With DFT-LDA, we obtain for PbSb2O6-type CaSb2O6 in P-31m (+2.4% biaxial strain in the (10-10) plane) a hole eff. mass (directional harmonic avg.) of 3.445 m_e.
With GGA-PBEsol, we obtain for CdHgZnS3 in #156 a calculated E_g^dir of 0.446 eV.